Calculated properties

compound	symmetry	case	theory	remark	result
diffusion of the pair of substitutional Al and a vacancy on Si sites along the (103)[010] symmetric tilt grain boundary in C11b WSi2	-	-	GGA-PBEsol	not checked against measurements	diffusion barrier along [010] 1.58 eV; diffusion barrier along [-301] 2.31 eV; lowest activation energy for migration along the boundary minus that in the bulk 0.92 eV; migration barrier in the easiest direction minus the bulk's, plus the segregation energy -0.44 eV
Pca2₁ ZrO<sub>2</sub> with 6.25% Y on cation sites and 3.12% H on anion sites	-	fully relaxed (zero stress), one Zr<sub>30</sub>Y<sub>2</sub>O<sub>62</sub>H<sub>2</sub> SQS realization, single ferroelectric domain, Voigt axes 1 ∥ long lattice vector and 3 ∥ P counted from fluorite	GGA-PBEsol	not checked against measurements	elastic tensor component C<sub>11</sub> 350 GPa; elastic tensor component C<sub>22</sub> 365 GPa; elastic tensor component C<sub>33</sub> 356 GPa; elastic tensor component C<sub>23</sub> 124 GPa; elastic tensor component C<sub>13</sub> 110 GPa; elastic tensor component C<sub>12</sub> 142 GPa
W on Ga's site with added H near the interface of amorphous Al2O3 on β-Ga2O3(-201)	-	0.3 Å on the β-Ga<sub>2</sub>O<sub>3</sub> side of interface 1	HSE	one site in one model; the passivant doesn't stay bonded at the defect; this method missed its lab check	a<sub>iso</sub> (183W, atom with the most spin, q = +2) -63.8 MHz
ordered In<sub>0.25</sub>Al<sub>0.75</sub>P	#215	Hf-for-In substitution, alloy with an ordered atomic arrangement	DD-RSH-CAM	spin-orbit coupling matters here, and is left out; less sure for a partly filled d or f shell; this method missed its lab check	(0/+) charge transition level above the VBM 2.08 eV; (0/+) charge transition level below the CBM 0.47 eV